First-principles data

crystal; space group; system; method; remark; result
theta-TaN; P-6m2, no. 187; -; DFT-PBE; without LO-TO splitting; top zone-centre optical mode 528 cm-1
ordered NbAs0.25P0.75; C2, no. 5; +0.8% (001) biaxial strain; DFT-r2SCAN; -; "longest center-to-vertex distance in the Nb coordination polyhedron 2.604 angstrom; lattice strain Δd/d_0 of the (001) planes -0.340 %"